* cubic BaZrO3 in Pm-3m: r2SCAN static dielectric constant 54.3 [experimental value: static permittivity = 43 (cubic perovskite)]
* LiGaCl$_{4}$ in I-4, #82: r²SCAN+rVV10 static dielectric constant 4.1
* SnAgPm3S7 in P6_3, no. 173: r2SCAN static dielectric constant 15.8
* ordered MoSe$_{1.5}$S$_{0.5}$ in P-6m2, #187: r²SCAN+rVV10 static dielectric constant 11.2
* orthorhombic HCN in Imm2, #44: r2SCAN static dielectric constant 3.2
* Na$_{2}$MgSiS$_{4}$ in Pc, #7: r2SCAN static dielectric constant 6.3
* Pb$_{3}$SnTe$_{4}$ in R-3m, #166: r²SCAN+rVV10 static dielectric constant 570.6 [experimental value: Pb0.75Sn0.25Te (alloy): static permittivity = 1750 (80 K, bulk crystal, p-type, p about 1-10 x 10^17 cm-3, magnetoplasma reflection)]
* H-LaBO3 in P21/m: r2SCAN static dielectric constant 14.0 [experimental value: LaBO3 (Pnma): static permittivity = 12.5 (ceramic, microwave frequency, sintered at about 1200 C)]
* Pr6O7Se2 in P31m: r2SCAN static dielectric constant 12.9
* CsAuSe in Cmcm, #63: r2SCAN static dielectric constant 7.7
* Na2LiNbO4 in P2/c: r2SCAN static dielectric constant 15.2
* Ga$_{3}$IrS$_{3}$ in Cm, #8: r²SCAN+rVV10 static dielectric constant 14.5